With r2SCAN meta-GGA, we obtain for B2HfMn4 (space group No. 65) a Hf 5d partial density of states at the Fermi level per eV per Hf atom of 0.27, a Mn 3d partial density of states at the Fermi level per eV per Mn atom of 0.50 and a B 2p partial density of states at the Fermi level per eV per B atom of 0.13.

Calculations on Y2PdGa12 (space group P4/nbm) with r2SCAN meta-GGA yield an Y 4d partial density of states at the Fermi level per eV per Y atom of 0.37, a Pd 4d partial density of states at the Fermi level per eV per Pd atom of 0.11, a Ga 4s partial density of states at the Fermi level per eV per Ga atom of 0.057 and a Ga 4p partial density of states at the Fermi level per eV per Ga atom of 0.16.